Simulation summary

With r2SCAN, we obtain for RhNiLaAs2 (#129) a hydrostatic bulk modulus of 133 GPa.
Calculations on FeMg2TeO6 (#1) with r²SCAN+U yield a mean Bader charge (Mg) of 1.76 e, a mean Bader charge (Fe) of 1.50 e, a mean Bader charge (Te) of 3.39 e and a mean Bader charge (O) of -1.40 e.